Computed values

| Formula | Space group | Case | Theory | Remark | Result |
|---|---|---|---|---|---|
| gas-phase reaction [AlMe2(NH2)]2 → 2 AlMe2(NH2) | - | - | a collision-limit estimate on ωB97M(2)//PBE0-D3(BJ) | not checked against measurements | log10(k∞,max/s⁻¹) at 200 °C -5.4; log10(k∞,max/s⁻¹) at 300 °C -1.0; log10(k∞,max/s⁻¹) at 400 °C 2.1 |
| gas-phase dissociative ionization e⁻ + GaH(OiPr) → Ga(OiPr)⁺ + H + 2 e⁻ | - | - | ωB97M-V//ωB97X-D3(BJ) | not checked against measurements | thermodynamic energy threshold E_thr at 0 K 9.83 eV |
| amorphous Si52N56H16 (a model of Si-rich SiN:H at 13 at.% H concentration) | - | reaction Si-N + H2 → Si-H + H-N of one molecule with one Si-N bond, at one 1.79 Å bond picked as typical, with the attacked Si bonded to 1 H, 2 N and 1 Si, and the leaving N to 3 Si at angles of 108° and 115° to the bond | r2SCAN+rVV10 | the glass is a bond-switching model | calculated Eg (Γ point, unreacted cell without the molecule) 2.65 eV; calculated Γ-point band gap of the supercell in the pre-reaction complex 2.61 eV; calculated band gap Eg at Γ for the transition structure 2.59 eV; calculated cell bandgap at the Γ point after the reaction 2.50 eV |
| polar orthorhombic (Pca21) HfO2 with Mg on 3.12% of the cation sites and compensating vacancies on 1.56% of the O sites | - | ε = -1% (biaxial), (111) film, Hf31MgO63 SQS supercell, uniform P reversal, oxygen moving across the cation planes via a Pbcm structure | PBEsol | not checked against measurements | polarisation switching barrier 157.5 meV per formula unit; energy difference between the reversed and initial states at fixed dopant positions 0.4 meV per formula unit; switched charge density along c divided by two (Ps) 65.7 μC cm⁻² |
| gaseous PdCp(allyl)⁺ | - | doublet, cation of: (allyl)(cyclopentadienyl)palladium | ωB97X-D3(BJ) | - | shortest central atom–ligand distance d(Pd–C) 2.139 Å; longest centre–ligand distance r_max(Pd–C) 2.294 Å; Cp-Pd-allyl angle 168 degrees |
| reduced-density amorphous InGaZnO4 (ρ = 5.24 g cm⁻³) | - | O atom (neighbours Zn at 1.91 Å (which has 4 O), Zn at 1.97 Å (4 O), In at 2.11 Å (6 O)), quenched sample no. 3, free of defects, convolved with a 1 eV broadening function, energies calibrated on the observed peak of ZnO | r2SCAN with half a core hole | such values missed their lab check; a learned potential made the glass | rising-edge energy at 0.25 Mb in the O K-edge absorption spectrum 531.47 eV; center of gravity of the O K-edge absorption from 528 to 548 eV 538.61 eV; position of the 1st of 4 absorption peaks at the O K edge 533.6 eV; absorption peak position E_peak at the O K edge (peak 2 of 4) 538.4 eV; energy of the 3rd of 4 absorption maxima at the oxygen K edge 540.8 eV; energy of the 4th of 4 peaks in the oxygen K-edge X-ray absorption spectrum 546.8 eV |
| cubic TiSrO3 | Pm-3m, No. 221 | hydrogen interstitial | DD-RSH-CAM | a lower state may be missing; this method missed its lab check on levels | ZPL energy for hole capture by the 0 charge state 3.93 eV; lattice relaxation energy for hole capture by the 0 charge state 0.73 eV; mean phonon energy Eph for capture of a hole by the 0 charge state 95 meV; lower limit of the Huang-Rhys parameter for hole capture at q = 0 7.8; classical barrier for nonradiative hole capture in charge state 0 3.48 eV; peak emission energy Eem for hole capture at charge 0 (if radiative) 3.20 eV |
| CH2C(CH)CH2 adsorbed on Al-terminated θ-CuAl2(001) | - | - | rev-vdW-DF2 | the surface itself rearranges | Bader charge on the adsorbate (net) -2.21 e; work function shift on adsorption at 1 adsorbate per 1.46 nm² -0.14 eV; upper end of the adsorbate's harmonic vibrational spectrum 3064 cm-1 |